First-principles data

1. the aqueous oxidation of the Si-C bond of Si(OH)F2-CH2SiH3 (a cluster model of SiC or SiCO) by H2O2, 3 further explicit waters, etchant at 1 mol/L, multistep oxidation: PBE0-D3(BJ)/SMD//B3LYP-D4 (remark: this method missed its lab check; the change with temperature is unreliable) decadic logarithm of the Eyring–Polanyi rate per bond in s⁻¹ at 80 °C with etchant at 1 mol dm⁻³ -6.2
2. wurtzite GaN (P6_3mc), manganese atom occupying a gallium lattice site paired with a scandium atom occupying a gallium lattice site, charge 0, spin 2, about Cs symmetry, nucleus: N with 3 Ga at 1.95 Å and 1 Mn at 2.04 Å, 2.04 Å from the atom with the most spin: r²SCAN on HSE06 geometries (remark: in a test radical the isotropic part was over 25% off the all-electron value) a_iso(¹⁴N) 5.18 MHz, axial part b of the ¹⁴N hyperfine interaction (A∥ = a_iso + 2b) 0.77 MHz
3. non-crystalline In-Ga oxide of metal composition In:Ga = 1:2, In atom (with a share of the trapped electrons; neighbours O at 2.12, 2.15, 2.22 and 2.25 Å; nearest metal Ga at 2.64 Å; 3.7 Å from the defect) at interstitial H (charge -1; as a hydroxyl; nearest metals Ga at 2.4 Å, Ga at 2.5 Å, Ga at 2.8 Å, In at 2.9 Å and In at 3.2 Å): HSE06 ΔSCF on r²SCAN geometries (remark: not checked against measurements; a learned potential made the glass; metals trap two of the electrons, and in HSE06 such forms are almost never as stable as charge +1; includes a lasting rearrangement of the glass; without the cell's charged background, about 0.2 eV higher per unit of positive charge) In 3d BE shift vs. mean In BE of the defect-free film -0.47 eV
4. zinc-blende GaSb, copper interstitial defect, charge state +1, free-carrier scattering neglected: r²SCAN + T-matrix and Boltzmann transport (remark: this method missed its lab check on dopants that give free carriers; the defect's scattering is probably a little low) κph (T = 300 K, n_def = 1 × 10¹⁷ cm⁻³) 36.2 W/m·K, 300 K lattice thermal conductivity at a defect density of 1E18 cm-3 36.0 W/m·K, lattice thermal conductivity at 300 K for a defect concentration of 1 × 10¹⁹ cm⁻³ 33.8 W/m·K, phonon thermal conductivity at 300 K and a defect density of 1 × 10²⁰ cm⁻³ 23.5 W/m·K, kL (300 K, defect conc. 1e21 cm⁻³) 10.1 W/m·K
5. reaction SiH3N(CH3)2* → N(CH3)2* + SiH3* on Ru/Si-terminated CsCl-type RuSi(110) precovered with 7.2 Cl per nm², supercell area of 0.97 nm²: harmonic transition-state theory on r²SCAN+rVV10//rev-vdW-DF2 (remark: the same calculation in rev-vdW-DF2 missed its lab check on clean surfaces' barriers; the barrier may be too high, as the path starts above the reactants' lowest state; the layer rearranges into a higher form than its reference, and a lower one may exist; only an estimate, as no saddle converged; may be too fast, as any rise to the separated fragments isn't counted) log10 of the reactive sticking coefficient at 300 °C, neglecting site blocking by the layer -21.8
6. amorphous InGaZnO4 with an amorphous Al2O3 overlayer, O atom (bonded to 1 H at 0.96 Å, 1 Zn at 2.20 Å and 1 In at 2.21 Å; bonded to the added H; 4.7 Å into the amorphous InGaZnO4 from the interface) at a Ga vacancy with added 2 H (charge -1; 2.3 Å into the amorphous InGaZnO4 from the interface) in a stack: r²SCAN ΔSCF on HSE06 geometries (remark: atoms' shifts narrowly missed their lab check; one small model of the interface; includes a wider rearrangement of the stack; an unsure alignment; the passivant doesn't stay bonded at the defect) O 1s core-level shift relative to the same atom in the defect-free structure 1.74 eV
7. a single Rh adatom on bare α-quartz SiO2(0001), closed by siloxane bridges: GGA-PBEsol (remark: the same calculation in r2SCAN+rVV10 missed its lab check on metal adatoms; the adatom is metastable, as it's lower once it enters or rearranges the surface; functionals disagree on its spin) ΔE_ads from the free atom (negative = exothermic) -1.317 eV
8. Si2CN4 (Aea2), gallium atom occupying a carbon lattice site: DD-RSH-CAM (remark: the carriers may be the host's own; a charge may not be stable; this method missed its lab check) (−/3−) level relative to the valence band maximum 5.73 eV, (−/3−) level's depth below the conduction band minimum 1.73 eV